Computed values

We ran r2SCAN+rVV10 with HSE06 band edges on ZrSe3 (001)/Ca2Ga2O5 (010) and found that its valence-band offset (ZrSe3 minus Ca2Ga2O5) is 1.00 eV and its conduction-band offset (ZrSe3 minus Ca2Ga2O5) is -2.06 eV.
When a film of Au on a-Al2O3 is calculated with r2SCAN (remark: a learned potential made the glass), the separated-electrode WF is 5.14 eV and the work per unit area to separate the interface without relaxation is 0.398 J/m².
When a Ni5Ge3 (100)/Ca4As2O (001) junction is calculated with r2SCAN+rVV10, the shortest interatomic distance across the interface is 2.34 angstrom and the dipole potential step across the interface is 1.69 eV.
We ran r2SCAN+rVV10 on a BaZnO2 (01-12)/PdSe2 (001) junction and found that its ideal work of separation is 0.717 J/m², its shortest interatomic distance across the interface is 1.87 angstrom and its dipole potential step across the interface is -0.979 eV.